First-principles data

IrBiO4 in No. 2, neutral antisite Ir on the Bi sublattice, 36 atoms per supercell | DFT-LDA | average DOS within approximately ±0.4 eV of the Fermi level: 0.522 states/eV per atom